Calculations on Al on N's site in wurtzite AlN (space group P63mc) (charge -1, spin 1/2, about Cs symmetry, nucleus: Al with 4 Al at 2.25 to 2.27 Å, part of the defect and with the most spin) with DD-PBE0 on HSE06 geometries yield a quadrupole coupling constant CQ(²⁷Al) of 24.3 MHz and a Voronoi atomic spin population ρ of 0.381 electrons.